Simulation summary

CaSn2Cl6 (P42/mnm) (face: (0 0 1)) was studied in r2SCAN+rVV10, with faces that PET-OMat relaxed and DFT didn't, where its E_form (5 nm NP, MLFF-only slab relaxation) equals -1.653 eV/atom.
Within r2SCAN+rVV10, with faces that PET-OMat relaxed and DFT didn't, NaLa5S8 (I-4) (face: (0 0 1)) is found to have an E_form (5 nm NP, MLFF-only slab relaxation) of -2.332 eV/atom.
Within r2SCAN, with faces that PET-OMat relaxed and DFT didn't, Th3Bi (P4/nmm) is found to have an E_form (5 nm NP, MLFF-only slab relaxation) of -0.086 eV/atom.